Calculated properties

a-GeSe, reaction Ge-Se + HF → Ge-F + H-Se of one molecule with one Ge-Se bond, for cleavage of one representative 2.37 Å bond between the attacked Ge, bound to 2 Se and 2 Ge, and the leaving Se, bridging 2 Ge at 107° by r2SCAN+rVV10 (remark: this method missed its lab check on reaction energies; a learned potential made the glass) → overall reaction energy from the free gas molecule and guest-free glass to the product (negative if downhill) 0.44 eV
the reaction Ni(CH2CHCH2)(Cp)* + H* → Ni(CH2CHCH2)* + CpH* on Al-terminated Ni2Al3(10-11) by rev-vdW-DF2 (remark: this method puts whole depositions too far uphill) → reaction energy at infinite separation of the adsorbed species -2.73 eV
a-Hf2Si2O5N2, reaction Si-O + HBr → Si-Br + H-O of one molecule with one Si-O bond, representative scissile bond of 1.67 Å, attacked Si center bearing 2 O and 2 N, departing O 2-fold coordinated by Si with a bond angle of 129° by r2SCAN+rVV10 (remark: this method missed its lab check on reaction energies; a learned potential made the glass; other bonds change too; the search is unsure in glasses with a metal) → overall reaction energy from the free gas molecule and guest-free glass to the product (negative if downhill) 1.26 eV
amorphous Si3N4 with 4.3 NH2 and 4.3 NH per nm², etch step (*N)2Si(OH)2 + H2O(g) → (*N)Si(OH)3 + *NH (H2O breaking the Si-N back bond; once the site has reacted with 1 H2O), at the Si that starts bonded to O at 1.65, O at 1.66, N at 1.74 and N at 1.74 Å, whose 1.74 Å bond breaks, 1.16 nm² cell by rev-vdW-DF2//r2SCAN+rVV10 (remark: not checked against measurements; its edge-sharing tetrahedra may be unusually reactive; one patch of a glass that a learned potential made; one site of one small amorphous model; the surface is metastable, as it has a lower form) → product energy relative to the separated reactants -0.40 eV
elementary step CH2CH* → C2H2* + H* on D0₂₃-type ZrAl3(110) with Al termination by optB88-vdW//rev-vdW-DF2 (remark: not checked against measurements) → reaction energy at infinite separation of the adsorbed species -0.15 eV
Si0.5Ge0.5(100)-(2×1) surface, each dimer atom capped by one Cl, etch step (*Si)2SiCl2 + Cl(g) → (*Si)SiCl3 + *Si• (Cl• breaking the Si-Si back bond; once the site has reacted with 1 Cl2), site Si initially bonded to Cl (2.04 Å), Cl (2.06 Å), Si (2.33 Å) and Si (2.34 Å), 1.22 nm² cell by HSE06-D3(BJ)//r2SCAN+rVV10 (remark: not checked against measurements; includes the strain of a crowded layer; one random arrangement of the alloy; the path was followed in a higher electronic state; without the halogen atom's spin-orbit coupling) → reaction energy relative to the separated reactants -2.21 eV
HCOOH* dissociation into HCO* and OH* on O-precovered Mo(110) (6.2 O/nm²), A = 1.12 nm² by r2SCAN+rVV10//rev-vdW-DF2 (remark: not checked against measurements) → reaction energy at infinite separation of the adsorbed species -1.48 eV
splitting of surface-bound SiH2I2 into adsorbed SiHI2 and one hydrogen adatom on the silicon-terminated (10-12) face of TaSi2 precovered with 7.9 bromine atoms per square nanometer, A = 1.53 nm² by RPBE//rev-vdW-DF2 (remark: not checked against measurements; the surface itself rearranges; an adsorbed state may be short-lived; it may split as it lands; the layer has a lower arrangement that the search missed; may include a further rebuilding of the surface) → reaction energy at infinite separation of the adsorbed species 1.65 eV
clean MgO(100), ligand transfer O* + TaF5 → O-TaF4* + F*, which hands F to a top Mg atom (originally bonded to 5 O), cell area 1.41 nm² by HSE06-D3(BJ)//r2SCAN+rVV10 (remark: not checked against measurements; a halogen has also taken the site of a surface O) → reaction energy relative to the separated reactants, at the most favorable site found -4.15 eV
β-ZrF4(100) with one added ZrF4 unit, ligand transfer F* + Sn(acac)2 → acac* + SnF(acac), which hands acac to the added Zr atom (originally bonded to 6 F), 1.54 nm² cell by HSE06-D3(BJ)//r2SCAN+rVV10 (remark: not checked against measurements; the product has a lower form) → energy of the separated products relative to the separated reactants -0.21 eV
reaction Hf(cyclo[CCHCHCHCH])Cl3* → HfCl3* + cyclo[CCHCHCHCH]* on Hf/N-terminated HfN(100) by rev-vdW-DF2 (remark: this method puts whole depositions too far uphill) → reaction energy at infinite separation of the adsorbed species 1.50 eV
surface-fluorinated α-Al2O3(0001), 15.3 F nm⁻², ligand transfer F* + SiCl(CH3)3 → Cl* + SiF(CH3)3, which hands Cl to a top Al atom (originally bonded to 3 O and 3 F), cell area 1.37 nm² by ωB97M-V//r2SCAN+rVV10 (remark: not checked against measurements; a surface atom is also pulled from its site; the product has a lower form) → energy of the separated products relative to the separated reactants 2.36 eV, E_des of the gaseous product 0.99 eV
AlH(CH3)2* fragmentation step giving AlH(CH3)* + CH3* on a RuAl(110) slab with an Al/Ru mixed termination by RPBE//rev-vdW-DF2 (remark: this method puts whole depositions too far uphill) → reaction energy at infinite separation of the adsorbed species -0.29 eV
SiH2Cl2(ad) → SiHCl2(ad) + H(ad) on Ni/Si-terminated NiSi(111) precovered with 6.9 × 10¹⁴ Cl atoms/cm², A = 1.16 nm² by r2SCAN+rVV10//rev-vdW-DF2 (remark: not checked against measurements; the layer rearranges into a higher form than its reference, and a lower one may exist) → reaction energy at infinite separation of the adsorbed species 0.02 eV
H/Ge(001)-(2×1), H-covered everywhere but the reaction site, reaction SnH3* + H* → SnH2* + H2(g) (elimination from an adsorbed fragment; the group's H leaves with the other site's H) at the two atoms of one dimer (Ge-SnH3 and Ge-H), surface supercell of 2.56 nm² by HSE06-D3(BJ)//r2SCAN+rVV10 (remark: not checked against measurements; the path's product lies well above the lowest) → energy of reaction to the separated products 1.62 eV, reaction energy ΔE before by-product desorption, products adsorbed 1.53 eV, product desorption energy 0.09 eV
Si44O66 model of amorphous SiOₓ with x = 1.5, reaction Si-O + H2 → Si-H + H-O of one molecule with one Si-O bond, one bond picked for low TS energy, r = 1.66 Å, attacked Si coordination: 2 O + 2 Si, leaving O coordination: 2 Si, angle at leaving atom: 147° by rev-vdW-DF2 on r2SCAN+rVV10 geometries (remark: the same calculation in r2SCAN+rVV10 missed its lab check on reaction energies; the glass is a bond-switching model) → overall reaction energy from the free gas molecule and guest-free glass to the product (negative if downhill) 1.04 eV
otherwise clean InN(11-20), reaction NH2* → NH* + H* (decomposition of an adsorbed fragment; the group's H moves to a surface N atom that is three or more bonds from its site, and its N atom bonds to a surface In atom that is two bonds from its site) at two bonded surface atoms (In-NH2 and N-H), 1.40 nm² cell by HSE06-D3(BJ)//r2SCAN+rVV10 (remark: not checked against measurements) → reaction energy ΔE 0.86 eV
clean zincblende ZnS(110), etch step *SH + *SH → *S + H2S(g) (H2S forming from SH and a neighbouring SH; once the site has reacted with 2 HF), cell area 1.22 nm² by HSE06-D3(BJ)//r2SCAN+rVV10 (remark: not checked against measurements; the initial surface has a lower form; the initial surface may have a lower form) → E_rxn to the isolated products 0.14 eV, E_rxn to the adsorbed product state -0.66 eV
a-InGaZnO4 with 6.9 OH/nm², reaction O-H* + O-GaMe2* → (O)2GaMe* + CH4 (later ligand exchange; following O-H* + GaMe3 → O-GaMe2* + CH4; the grafted Ga is bonded to two O of the surface), surface supercell of 1.16 nm² by HSE06-D3(BJ)//r2SCAN+rVV10 (remark: not checked against measurements; one patch of a glass that a learned potential made) → ΔE_rxn (separated products, best site found) -0.10 eV
surface step HCOOH* + Br* → HCOO* + HBr* on the (110) face of tungsten by rev-vdW-DF2 (remark: not checked against measurements) → reaction energy at infinite separation of the adsorbed species 1.41 eV
the reaction SiH3Cl* → SiH2Cl* + H* on Si-terminated Mo3Si(110) precovered with 3.7 N(CH3)2 per nm², 1.35 nm² cell by optB88-vdW//rev-vdW-DF2 (remark: not checked against measurements; an adsorbed state may be short-lived; the layer rearranges into a higher form than its reference, and a lower one may exist; the search may have missed a lower arrangement of the layer) → reaction energy at infinite separation of the adsorbed species 0.20 eV
a-As2Se3, reaction As-Se + HCl → As-Cl + H-Se of one molecule with one As-Se bond, representative scissile bond of 2.42 Å, attacked As center 3-fold coordinated by Se, departing Se 2-fold by As with a bond angle of 100° by r2SCAN on r2SCAN+rVV10 geometries (remark: the same calculation in r2SCAN+rVV10 missed its lab check on reaction energies; a learned potential made the glass) → overall reaction energy from the free gas molecule and guest-free glass to the product (negative if downhill) 0.59 eV
densified non-crystalline SiO2, reaction Si-O + HCl → Si-Cl + H-O of one molecule with one Si-O bond, single reaction site picked for a low TS: breaking bond 1.64 Å, first shell of attacked Si 4 O, first shell of leaving O 2 Si, angle at leaving atom 133° by PBE0-D3(BJ) on r2SCAN+rVV10 geometries (remark: the same calculation in r2SCAN+rVV10 missed its lab check on reaction energies; the glass is a bond-switching model) → overall reaction energy from the free gas molecule and guest-free glass to the product (negative if downhill) 0.31 eV
wurtzite-structured ZnO(10-10) with no adsorbates, reaction SiH3(NiPr2) → SiH3* + NiPr2* (dissociative adsorption), surface supercell of 1.34 nm² by rev-vdW-DF2//r2SCAN+rVV10 (remark: not checked against measurements; charge probably enters the slab's conduction band, so it's sensitive to the k-mesh and method; other bonds change too; the path was followed in a higher electronic state) → reaction energy from separated reactants to product -0.94 eV